Computed values

We ran r2SCAN+D3(BJ) on TiSn3S3Se5 (P3m1) (+1.6% uniaxial strain along [1-100], other dimensions held) and found that its min. optical phonon freq. at Γ (imag. as negative) is 15.09 cm⁻¹.
We ran r²SCAN on SrAuCuSi2 (I-4m2) (ε_[001] = -1.6%, uniaxial) (remark: without LO-TO splitting) and found that its top zone-centre optical mode is 381 cm⁻¹.